Simulation summary

PBEsol predicts that Ga replacing Cd in Cs2CdI4 [P21/m, no. 11] (on 1 of 4 sublattice sites) has a substitution energy of 1.1 eV.

r2SCAN gives Br replacing Se (site 2 of 2) in Ag2HgSiSe3Te [Cm, no. 8] (on 1 of 12 sublattice sites) a substitution energy of 0.2 eV.

PBEsol gives Ni replacing Au (4-fold site) in BaAu3Ge [C2/m, no. 12] (on 1 of 18 sublattice sites) a substitution energy of 0.5 eV.

PBEsol gives Au substituting for Ag (14-fold site) in La4PdAg3 [P4/mmm] (1 in 12) a substitution energy of -1.1 eV.